Simulation summary

formula; system; functional; remark; result
a free-standing (010) film of 6 cation layers cut from monoclinic (P21/c) Hf0.5Zr0.5O2; Hf and Zr in alternate planes, with 1 × (3 O replaced by 2 N) on each face per 27 Å² cell; r²SCAN+rVV10; "not checked against measurements; the k-mesh can miss a band edge"; "ionisation energy on the higher-vacuum-level side 5.62 eV; electron affinity (E_vac − E_C), higher-E_vac face 2.88 eV; calculated electronic band gap (counting any surface states) 2.7 eV"
nonpolar o-phase (Pbcn) ZrO2 (101) film with 5 layers of metal ions and vacuum on both sides; indexed on a 5.0 × 5.6 × 5.2 Å cell, bare; one-shot HSE06 on r²SCAN+rVV10 orbitals and geometries; "this method missed its lab check; the Pbcn crystal isn't quite a minimum; it may have no barrier to the lower form; only metastable; the k-mesh can miss a band edge"; "ionisation energy I from bulk E_v at the face with higher E_vac 7.30 eV; ionization energy from the bulk VBM at the surface with the lower vacuum level 6.92 eV"
freestanding anatase (I41/amd) TiO2 (101) slab with 6 cation layers; 2×1 cell, bare, doped with 1 N for O and 1 F for O per 39 Å² cell, dopants in the second cation layer; one-shot HSE06 on r²SCAN+rVV10 orbitals and geometries; "not checked against measurements; the k-mesh can miss a band edge"; "ionisation energy I for the face near the dopant sites 7.59 eV; ionization energy at the surface far from the dopants 7.78 eV"
unsupported (-111) nanosheet comprising 6 cationic layers of m-HfO2 (P21/c); with 2 H2O taken up on each face, doped with 1 La for Hf and 1 interstitial H per 44 Å² cell, dopants in the second cation layer; r²SCAN+rVV10; "not checked against measurements; sensitive to the arrangement of H; the k-mesh can miss a band edge"; "ionisation energy I for the face near the dopant sites 6.31 eV; ionization energy at the surface far from the dopants 6.56 eV; electron affinity of the surface near the dopants 1.69 eV; far-side electron affinity 1.94 eV; calculated electronic band gap (counting any surface states) 4.6 eV"
Pca2_1 Hf0.5Zr0.5O2 (100) slab in vacuum (6 cation layers); polar axis c, Hf and Zr in alternate planes, 1×2 cell, bare, doped with 2 In for Hf and 1 O vacancy per 51 Å² cell, dopants in the second cation layer at the face with the lower vacuum level before doping; r²SCAN+rVV10; "not checked against measurements; the k-mesh can miss a band edge"; "I_P at the higher-vacuum-level face (pre-doping) 7.59 eV; E_vac − E_VBM at the face with the lower vacuum level before doping 7.59 eV; electron affinity of the surface that had the higher vacuum level before doping 4.01 eV; EA, face with the lower undoped vacuum level 4.01 eV; calculated electronic band gap (counting any surface states) 3.6 eV"
unsupported (001) nanosheet comprising 6 cationic layers of m-Hf0.5Zr0.5O2 (P21/c); Hf and Zr in alternate planes, 2×1 cell, bare, doped with 2 Lu for Hf and 1 O vacancy per 53 Å² cell, dopants in the second cation layer at the face with the lower vacuum level before doping; r²SCAN+rVV10; "not checked against measurements; the k-mesh can miss a band edge; 4f levels left out"; "I_P at the higher-vacuum-level face (pre-doping) 8.13 eV; E_vac − E_VBM at the face with the lower vacuum level before doping 8.27 eV; electron affinity of the surface that had the higher vacuum level before doping 4.17 eV; EA, face with the lower undoped vacuum level 4.30 eV; calculated electronic band gap (counting any surface states) 4.0 eV"
unsupported (-111) nanosheet comprising 6 cationic layers of m-HfO2 (P21/c); with 2 H2O taken up on each face, doped with 1 Si for Hf per 44 Å² cell, dopants in the outermost cation layer; one-shot HSE06 on r²SCAN+rVV10 orbitals and geometries; "not checked against measurements; includes a lasting rearrangement of the host; sensitive to the arrangement of H; the k-mesh can miss a band edge"; "ionisation energy I for the face near the dopant sites 8.13 eV; ionization energy at the surface far from the dopants 7.25 eV; electron affinity of the surface near the dopants 2.29 eV; far-side electron affinity 1.42 eV; calculated electronic band gap (counting any surface states) 5.8 eV"
unsupported (-111) nanosheet comprising 6 cationic layers of m-ZrO2 (P21/c); bare, doped with 1 Be for Zr and 1 O vacancy per 44 Å² cell, dopants in the second cation layer; one-shot HSE06 on r²SCAN+rVV10 orbitals and geometries; "not checked against measurements; includes a lasting rearrangement of the host; includes a move of the O vacancy to the surface; the k-mesh can miss a band edge"; "ionisation energy I for the face near the dopant sites 7.32 eV; ionization energy at the surface far from the dopants 7.58 eV; electron affinity of the surface near the dopants 2.20 eV; far-side electron affinity 2.46 eV; calculated electronic band gap (counting any surface states) 5.1 eV"
a free-standing (100) film of 6 cation layers cut from polar orthorhombic (Pca21) ZrO2; polar axis c, 1×2 cell, bare, doped with 1 Ba for Zr and 1 O vacancy per 51 Å² cell, dopants in the outermost cation layer; r²SCAN+rVV10; "not checked against measurements; the doped film is only metastable; the k-mesh can miss a band edge"; "ionisation energy I for the face near the dopant sites 5.84 eV; ionization energy at the surface far from the dopants 7.58 eV; electron affinity of the surface near the dopants 2.04 eV; far-side electron affinity 3.78 eV; calculated electronic band gap (counting any surface states) 3.8 eV"
Pca2_1 ZrO2 (100) slab in vacuum (6 cation layers); polar axis c, 1×2 cell, bare, doped with 2 Lu for Zr and 1 O vacancy per 51 Å² cell, dopants in the second cation layer; one-shot HSE06 on r²SCAN+rVV10 orbitals and geometries; "not checked against measurements; the doped film is only metastable; the k-mesh can miss a band edge; 4f levels left out"; "ionisation energy I for the face near the dopant sites 8.01 eV; ionization energy at the surface far from the dopants 8.35 eV; electron affinity of the surface near the dopants 3.01 eV; far-side electron affinity 3.34 eV; calculated electronic band gap (counting any surface states) 5.0 eV"
unsupported w-ZnO(0001) film (P6_3mc, 7 cation layers); 2×2 cell, with 2 × (OH⁻ added on the positive face and H⁺ added on the negative face), doped with 1 In for Zn and 1 N for O per 36 Å² cell, dopants in the outermost cation layer at the polarization's negative face; r²SCAN+rVV10; "not checked against measurements; sensitive to the arrangement of H; the k-mesh can miss a band edge"; "ionization potential of the positively poled surface 4.26 eV; ionisation energy I of the surface with negative bound charge 5.07 eV; depth of the conduction band minimum below the vacuum level of the positive polar face 3.00 eV; electron affinity (EA) on the face with negative polarisation charge 3.81 eV; calculated electronic band gap (counting any surface states) 1.3 eV"
free-standing (11-20) film of 7 cation layers cut from hexagonal (P-3m1) La2O3; indexed on a 3.9 × 3.9 × 6.1 Å cell, bare; HSE06 on r²SCAN+rVV10 geometries; "this method missed its lab check; the k-mesh can miss a band edge"; average bulk-referenced IP of the two surfaces 4.95 eV